DFT results

CrS2 (C2/m)
functional: r2SCAN+rVV10
maximum on-site magnetic moment: 2.76 μB
magnetization: 0.00 T
energy change from FM to the most stable non-FM ordering: -10.1 meV per magnetic atom